Compound & Symmetry & System & Method & Result \\
\hline
alpha-titanous chloride & - & freestanding sheet, number of layers: 2 & rev-vdW-DF2 & avg. NN distance r$_{NN}$ 2.413 angstrom; thickness excluding van der Waals radii 8.692 angstrom; mean interlayer distance 5.873 angstrom \\
Hf2TiZrO8 & P-42m & - & PBEsol & maximum phonon frequency at Γ (simulation cell) 730.2 cm⁻¹ \\
TeMoO$_{6}$ & P4cc, no. 103 & - & r2SCAN & volume per atom 13.1 Å³/atom \\
In$_{6}$AgNi$_{5}$ & Pmmm, no. 47 & - & MACE-MPA-0 (machine-learned potential) & bulk modulus B 86 GPa \\